Calculated properties

We ran HSE06 on O vacancy in Cd4OS3 (Pmn21) (remark: further charges may be stable) and found that its transition level above valence band (+2/0) is 1.04 eV and its transition level below conduction band (+2/0) is 0.73 eV.